DFT results

Compound; Symmetry; System; Theory; Result; experiment
trigonal CdHgZnTe₃; #156; -; r²SCAN; "a 4.531 angstrom; unit cell dimension c 11.16 angstrom; theoretical density 6.372 g cm⁻³; average distance from each atom to its closest neighbor 2.747 angstrom; shortest interatomic contact 2.649 angstrom"; -
monoclinic Ag₂SnSbTe₄; #10; antimony-site manganese, 1 in 4; r²SCAN; "a 7.381 angstrom; length of lattice vector b 4.274 angstrom; unit cell dimension c 7.423 angstrom; average distance from the impurity site to the 6 nearest atoms 2.952 angstrom; change in cell volume per atom -1.638 %"; -
triclinic Fe₇Ga₃; #2; -; GGA-PBEsol; "a 3.636 angstrom; length of lattice vector b 5.099 angstrom; unit cell dimension c 6.755 angstrom"; -
monoclinic Pd₅Ag₂Bi; #12; -; r²SCAN; "a 5.842 angstrom; length of lattice vector b 5.842 angstrom; unit cell dimension c 8.301 angstrom"; -
orthorhombic InNbO₄ (indium niobate); #30; indium-site silicon, 1 in 4; r²SCAN; "a 5.098 angstrom; length of lattice vector b 4.746 angstrom; unit cell dimension c 5.653 angstrom; average distance from the impurity site to the 6 nearest atoms 1.834 angstrom; change in cell volume per atom -6.277 %"; -
α-cristobalite silica; -; -; r²SCAN; "a 4.990 angstrom; unit cell dimension c 6.932 angstrom"; a = 4.969, c = 6.925 Å (α-cristobalite)
tetragonal Hg₃STe₂; #119; sulfur-site nitrogen, 1 in 5; GGA-PBEsol; "a 4.391 angstrom; unit cell dimension c 18.99 angstrom; average distance from the impurity site to the 4 nearest atoms 2.197 angstrom; change in cell volume per atom -3.026 %"; -
B2 CoFe; -; iron-site indium, 1 in 16; GGA-PBEsol; "a 2.820 angstrom; average distance from the impurity site to the 8 nearest atoms 2.536 angstrom; change in cell volume per atom 2.029 %"; -